Within HSE06, Li2ZrCl6 (P42/mnm) is found to have a calculated VBM–CBM gap of 4.3 eV. Rb₃Ca₂Br₇ (I4/mmm) was studied in HSE06, where its calculated VBM–CBM gap equals 5.3 eV. KNa₂SrPd₆B₂ (P6/mmm) was studied in r²SCAN, where its calculated VBM–CBM gap equals 0.0 eV. Within HSE06, NaGaGeSe4 (I-4) is found to have a calculated VBM–CBM gap of 2.9 eV. Within HSE06, K₂ZrO₂(O₂) (Cmcm) is found to have a calculated VBM–CBM gap of 4.7 eV. W₃ZnC₂N₂ (P6₃/mmc) was studied in r²SCAN, where its calculated VBM–CBM gap equals 0.0 eV. PmAlO₃ (R3̄c) was studied in HSE06 (remark: 4f levels left out), where its calculated VBM–CBM gap equals 6.0 eV. Within HSE06, BaSc₂Hf₄Se₁₂ (P3̄1m) is found to have a calculated VBM–CBM gap of 1.6 eV. Within HSE06, Cs2BeAlTiO4(AsO4) (Pc) is found to have a calculated VBM–CBM gap of 5.2 eV. LiAl₆Sb₆I (Pmn2₁) was studied in HSE06, where its calculated VBM–CBM gap equals 1.8 eV. Cs2GaAlSe3S (C2/c) was studied in HSE06, where its calculated VBM–CBM gap equals 3.1 eV. Within HSE06, K₂Sn₂W₃O₁₂ (I2₁3) is found to have a calculated VBM–CBM gap of 4.4 eV. Within r²SCAN+U, Li2MnSnO4 (P4122) is found to have a calculated VBM–CBM gap of 2.1 eV. Within HSE06, Ba5Sr12ZnFe12N24 (P1) is found to have a calculated VBM–CBM gap of 1.8 eV. Within DD-r²SCANH with spin-orbit coupling, Sb2SiO5 (Cmc21) is found to have a calculated VBM–CBM gap of 5.2 eV. BN (P6̄2c) was studied in HSE06, where its calculated VBM–CBM gap equals 5.4 eV. When BN (hexagonal, P63/mmc) is measured, the band gap is 6.4 eV (approximate). Within r²SCAN, Zr₆RuSb₂ (P6̄) is found to have a calculated VBM–CBM gap of 0.0 eV. BaCaCuGaO3Se (P4/nmm) was studied in HSE06+D3, where its calculated VBM–CBM gap equals 1.9 eV. Na₂CuAs (Cmcm) was studied in DD-r²SCANH with spin-orbit coupling, where its calculated VBM–CBM gap equals 1.4 eV. SbSe₂ (C2/m) was studied in HSE06, where its calculated VBM–CBM gap equals 1.2 eV. Cs4ZnSe3 (P21/m) was studied in G0W0 with spin-orbit coupling, where its calculated VBM–CBM gap equals 3.7 eV. Within r²SCAN, SrMgSiO₄ (Pnma) is found to have a calculated VBM–CBM gap of 5.0 eV. Nb2Se9 (P-1) was studied in HSE06, where its calculated VBM–CBM gap equals 1.5 eV. Rb₂Ba₄Sr₂Ti₇O₂₀Cl₂ (Fmm2) was studied in HSE06, where its calculated VBM–CBM gap equals 3.6 eV.